| Crystal | Space group | System | Functional | Remark | Result |
|---|---|---|---|---|---|
| InGaZnO$_{4}$ | P2/m | Ga$_\text{Zn}$–O$_\text{i}$ pair, Ga and Zn ordered in rows, charge 0, spin 1/2, about C1 symmetry, nucleus: Ga with 5 O at 1.81 to 2.18 Å, 1.81 Å from the atom with the most spin | PBEsol on HSE06 geometries | this charge is never the stable one; the isotropic part lacks core polarization | gallium-69 contact hyperfine constant -62.5 MHz; b(⁶⁹Ga) (axial hf term, A∥ = a + 2b) -0.60 MHz |
| CuAl$_{2}$ | I4/mcm | freestanding (110) thin film (t = 2.26 nm), 21-atomic-layer slab with two Al-terminated surfaces, each cleaved 1.35 Å above the underlying Al layer | r2SCAN | this method missed its lab check on elements' work functions | WF 4.49 eV |
| COH adsorbed on the Si-terminated (10$\bar{1}$1) surface of hexagonal MoSi$_{2}$ | - | - | r²SCAN+rVV10//rev-vdW-DF2 | the same calculation in rev-vdW-DF2 missed its lab check | energy of formation from CH$_{4}$(g), H$_{2}$O(g) and H$_{2}$(g) 2.08 eV |
| Si-I | - | V$_\text{Si}$–Li$_\text{i}$ pair, net magnetization 2 μB (q = -1), 1 μB (q = -2) | HSE06 | the spin is unsure | configuration coordinate displacement ΔQ for the -1/-2 transition 1.74 amu^½ Å; ΔR$_{max}$ between charge states -1 and -2 0.22 angstrom |
| WO$_{2}$Cl$_{2}$* + B* → WO$_{2}$Cl* + BCl* step on the (110) surface of W | - | - | harmonic transition-state theory on optB88-vdW//rev-vdW-DF2 | the same calculation in rev-vdW-DF2 missed its lab check on barriers; a pose with a barely broken bond is lower | log10 k$_{fwd}$ (s⁻¹ per site, unit coverages) at 200 °C 7.5; log10 k$_{fwd}$ (s⁻¹ per site, unit coverages) at 300 °C 8.4; log10 k$_{fwd}$ (s⁻¹ per site, unit coverages) at 400 °C 9.0 |
| reaction Mo(CH2CHCH2)Cp(CO)2* → Mo(CH2CHCH)Cp(CO)2* + H* on Mo(110) precovered with 1.7 CH2CHCH2 per nm² | - | in-plane cell area 1.75 nm² | rev-vdW-DF2 | - | carbon-hydrogen distance in the activated complex (bond being broken) 1.61 angstrom; absolute value of the transition-state imaginary frequency, frozen slab 1075 cm^-1; net adsorbate charge at the transition state from Bader analysis -3.02 e; ZPE correction to the forward barrier -0.15 eV |
| amorphous In-Ga-Zn-O (In:Ga:Zn = 1:3:2) | - | O atom (bonded to 1 In and 3 Zn; 3.32 Å from the defect) at an O vacancy holding one H (charge +1; as H on metal; the missing O was bonded to 2 In, 1 Ga and 1 Zn; nearest metals Ga at 1.7 Å, In at 2.1 Å, In at 2.6 Å, Zn at 2.6 Å and Ga at 3.7 Å) | r2SCAN | not checked against measurements; a learned potential made the glass; without the cell's charged background, about 0.2 eV higher per unit of positive charge; with the core hole its sign may differ | initial-state contribution to the O 1s binding energy shift from the average over O atoms in the defect-free film -0.40 eV; initial-state ΔBE(O 1s) vs. the same atom without the defect 0.10 eV |
| gas-phase dissociative electron attachment e⁻ + Si(NMe2)3(OiPr) → Si(NMe2)3 + OiPr⁻ | - | - | r²SCAN-D4//ωB97X-D3(BJ) | not checked against measurements | thermodynamic threshold energy at 0 K 3.22 eV |
| diffusion of the W vacancy along the coincidence interface of tetragonal WSi2(110) with N-terminated TiN(111) | - | matched at 4:9 surface cells, rotated by 0.2°, TiN strained by 1.2% and 0.4% | PBEsol | the same calculation in r2SCAN missed its lab check; an idealized interface | ΔE$_{m}$ ([$\bar{1}$11]) 4.04 eV; in-plane diffusion barrier normal to [$\bar{1}$11] 6.31 eV; migration barrier along the easiest direction, referenced to bulk -1.98 eV; migration barrier in the easiest direction minus the bulk's, plus the segregation energy -4.27 eV |
| monoclinic ZrO$_{2}$ | - | Sc$_\text{Zr}$–H$_\text{i}$ pair, charge 0, C1 symmetry, local vibrational mode: the 3rd highest of 3, a bend or wag of H across its bond to O | RPBE at r²SCAN's lattice | may lie within the host's longitudinal optical band | vibrational frequency in the harmonic approximation 806 cm^-1 |
| the gas-phase dissociative electron attachment e⁻ + PH2Ph → PH2⁻ + Ph | - | - | r²SCAN-D4//ωB97X-D3(BJ) | not checked against measurements | thermodynamic threshold energy at 0 K 2.07 eV |
| wurtzite GaN with B on 8.33% of the cation sites | - | (0001) film at -1% biaxial strain, one quasi-random Ga44B4N48 cell, lowest unconstrained path found for polarization reversal in 48 formula units | HSE06 on r²SCAN+rVV10 geometries | not checked against measurements | activation barrier for ferroelectric switching 111.9 meV per formula unit |